First-principles data

formula  symmetry  system  theory  mean transverse strain [%]
Li2Zn2AlSb  R3m  uniaxial strain ε = +1% along [0001]  DFT (LDA)  -0.249
Mg6ZnS7  R-3m  +0.75% uniaxial strain along [0001]  DFT-PBE  -0.156
AlGa3N4  P3m1  uniaxial strain ε = -1.5% along [11-20]  DFT-PBEsol  0.366
Cd2SSe  P4/mmm  uniaxial strain ε = -0.8% along [001]  DFT-PBEsol  0.237
GeTiO4  P-3m1  uniaxial strain ε = +2.25% along [11-20]  DFT-PBEsol  -0.889
Sn2GeTe3  P-3m1  +2.4% uniaxial strain along [1-100]  DFT (LDA)  -0.845
beta-PbO2  P42/mnm  +0.8% uniaxial strain along [110]  DFT-PBE  -0.093
L10 NiZn  P4/mmm  uniaxial strain ε = +1% along [110]  DFT-PBE  -0.377
NiMn  P4/mmm  uniaxial strain ε = +1.5% along [001]  DFT-PBEsol  -0.534
MoNbN2  P-6m2  +1.6% uniaxial strain along [0001]  DFT-PBE  -0.374
YSc2In2N5  R3m  uniaxial strain ε = -0.75% along [1-100]  DFT-PBE  0.183
In3GaTe4  I422  uniaxial strain ε = -0.8% along [001]  DFT-PBEsol  0.233
Na4LiF5  R-3m  uniaxial strain ε = +1% along [0001]  DFT-PBEsol  -0.260
4H-SiC  -  uniaxial strain ε = +0.5% along [0001]  DFT-PBEsol  -0.046
InScZnO4  R3m  uniaxial strain ε = +1% along [11-20]  DFT (LDA)  -0.378
CsPbBr2I  P4/mmm  uniaxial strain ε = +1.6% along [110]  DFT-PBEsol  -0.569